First-principles data

At the MACE-MPA-0 (machine-learned potential) level, a (001) slab of MoGe2 (molybdenum digermanide) (No. 62) (12.8 Å thick film) shows a surface energy σ of 1.96 J m-2. According to PBE, a Ni_Al center in ordered Ga0.5Al0.5P (No. 160) (1/7 substitution) has a substitution energy of 2.27 eV. At the BLYP level, a Ga_Ge center (site 2 of 2) in ordered Hf0.5Zr0.5GeO4 (No. 82) (25% Ga substitution) shows a net spin magnetic moment per cell of 1 Bohr magnetons and a maximum local spin moment of 0.124 Bohr magnetons. At the PBEsol level, HfTi2C3 (No. 71) shows a mass density of 8.005 g/cm³, a mean NN distance of 2.174 Å, a cell length a of 3.118 Å, a b of 4.421 Å, a lattice constant c of 9.338 Å and an average distance from Ti to its 6 nearest neighbors of 2.191 Å. According to HSE06, BaBiO2Br(100) (No. 107) (6.1 Å thick film) has a calculated min. direct gap of 2.678 eV. At the PBEsol level, InSn(010) (No. 12) (6.6 Å thick film) shows a surface energy σ of 0.42 J m-2. According to PBEsol+D3(BJ), ordered Mg0.5Cd0.5S0.5Te0.5(11-20) (No. 156) (6.5 Å thick film) (remark: doubtful: it includes the strain energy of another functional's geometry) has a surface energy σ of 0.58 J m-2. At the LDA level, a neutral V_Zr center (site 1 of 2) in ordered Hf0.25Zr0.75O2 (No. 115) (48-atom host supercell) shows a net spin magnetic moment per cell of 4 Bohr magnetons and a maximum local spin moment of 0.611 Bohr magnetons. According to r2SCAN, ZnCdTi3O8 (No. 160) has an atomic volume of 12.0 Å^3/atom. At the PBEsol level, a P_O center (next to 3 Sn) in HfSnO4 (No. 164) (1/16 substitution) shows a net spin magnetic moment per cell of 1 Bohr magnetons and a maximum local spin moment of 0.507 Bohr magnetons. At the LDA level, Co substituting for Ni in NiCuAl3 (P3m1) (16.7% Co) (remark: doubtful: the k-mesh, or the interpolation on it, may be too coarse) shows a density of states within about 0.4 eV of the Fermi energy of 0.199 states/eV per atom. At the PBE level, a neutral F_i center in ordered Cs0.5Rb0.5NiCl3 (No. 187) (30-atom cell, μ_i = μ_i(pure element)) shows a ΔE_f of -0.76 eV. According to r2SCAN, CoCu(11-20) (No. 187) (7.4 Å thick film) (remark: doubtful: it includes the strain energy of another functional's geometry) has a surface energy σ of 2.17 J m-2. According to PET-OMat-S+D3(BJ) (machine-learned potential), a nanosheet of WSSe (No. 160) (4-layer slab) has a cleaving energy of 0.53 J m-2. At the HSE06@PBE level, the (010) surface of Cd3ZnSe2Te2 (Cm) (4.4 Å film) shows an electron affinity (EA) of 3.39 eV. According to PBE, the (100) surface of Cd2ZnS3 (I-4m2) (4.1 Å film) has an ionization energy of 5.94 eV. According to PBEsol, an In_Sn center in Cu2ZnSnS4 (CZTS) (No. 82) (1/4 substitution) has a cell length a of 5.362 Å, a lattice constant c of 10.81 Å, an average distance from the dopant site to its 4 nearest neighbors of 2.465 Å and a ΔV/V (per-atom volumes) of -0.073 %. At the PBEsol level, a sheet of MoW3S8 (R3m) (2 layers) shows an orientationally averaged effective hole mass (harmonic average) of 0.951 m_0. According to PBE+D3(BJ), a Ta_Hf center in ordered Hf0.5Ti0.5Te2 (No. 164) (1/4 substitution) has a density of states within about 0.4 eV of the Fermi energy of 0.428 states/eV per atom. At the LDA level, a neutral Al_P center in AlPS4 (aluminum thiophosphate) (No. 82) (30-atom host supercell) shows a net spin magnetic moment per cell of 1.997 Bohr magnetons and a maximum local spin moment of 0.212 Bohr magnetons. According to PBE, a nanosheet of BiSbTe3 has a cell length a of 4.371 Å and a z_max − z_min of the atomic positions of 7.494 Å. At the PBE level, a neutral Al vacancy (site 3 of 3) in GaAl3N2P2 (Pm) (32-atom cell) (remark: doubtful: the moment doesn't fit the electron count, so bands are partly filled on this k-mesh) shows a net spin magnetic moment per cell of 1.332 Bohr magnetons and a maximum local spin moment of 0.192 Bohr magnetons. At the HSE06@PBE level, corundum-type gallium oxide(0001) (6.8 Å thick film) shows a calculated E_g of 4.53 eV. Experiment gives bulk Ga2O3 (α, corundum, R-3c) a band gap of 5.1 eV. At the PET-OMat-S (machine-learned potential) level, a neutral As vacancy in Mg3AsSb (Pmm2) (30-atom cell, from the pure elements) shows a ΔE_f of 2.93 eV. According to PBEsol, a neutral V_Ge center in A15 niobium-germanium (32-atom host supercell) has a density of states within about 0.4 eV of the Fermi energy of 1.126 states/eV per atom. At the PBEsol level, WAlN2(11-20) (No. 156) (8.9 Å thick film) shows a mean NN distance of 1.879 Å, a film thickness (nucleus to nucleus) of 7.685 Å and a shortest nearest-neighbor distance of 1.818 Å. At the PBEsol level, a (11-20) slab of Al2CO (aluminum monoxycarbide) (No. 187) (5.2 Å thick film) shows an ionization energy of 4.90 eV. At the PBE level, ReRu3 (No. 194) shows a density of states within about 0.2 eV of the Fermi energy of 0.681 states/eV per atom. At the vdW-DF level, CrFe2(10-10) (No. 164) (13.7 Å thick film) shows a magnetic moment per atom of 1.25 μ_B/atom. At the r2SCAN level, ordered Hf0.5Zr0.5O2(010) (No. 11) (7.2 Å thick film) (remark: doubtful: it includes the strain energy of another functional's geometry) shows a surface energy σ of 1.22 J m-2. At the r2SCAN+D3(BJ) level, a nanosheet of ZrSnS4 (No. 10) (1 ML) shows a cleaving energy of 0.30 J m-2. At the WC level, TaWMoN3 (No. 146) (+0.75% biaxial strain in the (0001) plane) shows a density of states within about 0.4 eV of the Fermi energy of 0.505 states/eV per atom.